A neutral La vacancy defect (next to 3 Rh) in La₈Rh₃Co in R3̄m (24-atom cell, from the pure elements) was studied in HSE06 hybrid DFT (remark: doubtful: it includes the strain energy of another functional's geometry), where its formation energy equals 2.28 eV.

Within SevenNet-0 (machine-learned potential), Ta substituting for Y in YAlO3 in Pnma (1 in 8) is found to have a ΔE_sub of 5.43 eV.

Within r2SCAN+SOC, P at the S position (site 7 of 10) in Ta₃NbMoS₁₀ in Cm (1 in 30) (remark: doubtful: the average over energy may be far from the value at the Fermi level itself, and can even change the other way) is found to have a D(E) averaged from about 0.4 eV below to about 0.4 eV above EF of 0.506 states/eV per atom.

ordered Hf₄.₅Ti₁.₅Ga₂N in I4mm was studied in r2SCAN meta-GGA, where its calculated band gap Eg equals 0.00 eV.